Simulation summary

Hf5TaC4 (C2/m), B at infinite dilution by DFT (r2SCAN) => ΔH_sol(B on C site) -1.52 eV, heat of solution of boron on the carbon sublattice at the solubility limit 0.33 eV, ΔV per B-for-C substitution 2.9 Å3
Zr5NbC5 (C2/m), B at infinite dilution by DFT (r2SCAN) => ΔH_sol(B on C site) -0.80 eV, heat of solution of boron on the carbon sublattice at the solubility limit 0.70 eV, ΔV per B-for-C substitution 3.0 Å3
Ti5VC4 (C2/m), B at infinite dilution by DFT (r2SCAN) => ΔH_sol(B on C site) -1.05 eV, heat of solution of boron on the carbon sublattice at the solubility limit 0.94 eV, ΔV per B-for-C substitution 2.2 Å3
TaNb2C3 (C2/m), B at infinite dilution by DFT (r2SCAN) => ΔH_sol(B on C site) 0.01 eV, heat of solution of boron on the carbon sublattice at the solubility limit 0.60 eV, ΔV per B-for-C substitution 1.8 Å3